Calculated properties

DFT-r2SCAN predicts that SrMgPd2Si2 (P-3m1) has a volume of 19.4 Å³ per atom. DFT-HSE06 predicts that YGe2 (P6/mmm) has a volume of 21.5 Å³ per atom. DFT-PBEsol gives MgNb2C (R-3m) a volume of 15.7 Å³ per atom. DFT-r2SCAN gives TaWRh4Ni2 (Amm2) (SL with (m, n) = (1, 1)) a volume of 13.5 Å³ per atom. DFT-r2SCAN gives Ba2Sr2Pt2AuZn (P-6m2) (2 + 2 superlattice) a volume of 36.9 Å³ per atom. DFT-r2SCAN predicts that ordered Cd0.5Hg0.5S (P4/nmm) (SL with (m, n) = (2, 2)) has a volume of 20.8 Å³ per atom. DFT-r2SCAN predicts that Cu4TiGeSe3S3 (Cm) (SL with (m, n) = (2, 2)) has a volume of 19.9 Å³ per atom. MACE-MPA-0 (machine-learned potential) gives WNi3 (P4/mmm) a volume of 12.2 Å³ per atom. DFT-PBEsol gives Nb4Co6SiGe (P-6m2) (SL with (m, n) = (2, 2)) a volume of 12.6 Å³ per atom. DFT-r2SCAN predicts that Mg2CrMoN4 (P-3m1) (SL with (m, n) = (2, 2)) has a volume of 9.1 Å³ per atom. r2SCAN+D3(BJ)-ATM predicts that YLuLa6O2 (Pmma) (SL with (m, n) = (2, 2)) has a volume of 27.4 Å³ per atom. rev-vdW-DF2 gives TaSeS (P3m1) (SL with (m, n) = (3, 3)) a volume of 20.9 Å³ per atom.